crystal	space group	system	theory	result	measured
PbICl	Pnma	-	rev-vdW-DF2	energy of formation -0.99 eV per atom	-
Na2ZnPbSn4	Cc	-	strained cells' levels (r2SCAN, without spin-orbit coupling)	holes' deformation potential 2.0 eV	-
SiBCP	R3m	-	r2SCAN	shear modulus 175 GPa; Young's modulus 401 GPa	-
TbTeF	P213	-	r2SCAN	shear modulus 24 GPa; Young's modulus 63 GPa	-
KCoO2	R-3m	-	r2SCAN+U	density 4.90 g/cm³; energy above competing phases 76 meV/atom	KCoO2 (tetragonal, P4/nmm): density = 3.65 g/cm³ (powder, directly measured, not X-ray density)
SnSb2	P-3m1	-	PBEsol	volume 28.3 Å³ per atom	-
Ni3Ge2	P-6m2	-	PBEsol	volume 12.7 Å³ per atom	-
KNbO2F	P4/mmm	-	G₀W₀@r2SCAN	narrowing of the bands at the Fermi level by G0W0 from r2SCAN 11 %; occupied bandwidth by G0W0 from r2SCAN 1.11 eV; quasiparticle weight Z at the Fermi level by G0W0 from r2SCAN 0.59	-
Tl2AgBrCl2	Pnma	-	r2SCAN	energy of formation -0.94 eV per atom	-
GaAsO4	I41md	temperature: 300, bands: hse06, carriers: electrons, doping: 19	derived from HSE06 and from r2SCAN's bands fitted to HSE06's (with spin-orbit coupling)	calculated band gap with spin-orbit coupling 2.39 eV	-
LiZn3	Pnma	-	r2SCAN	net moment 0.00 μB per atom	-
LaLu3Te6	C2/m	temperature: 300	r2SCAN	lattice thermal conductivity along c at 300 K by the Boltzmann equation in r2SCAN 1.98 W/(m K)	-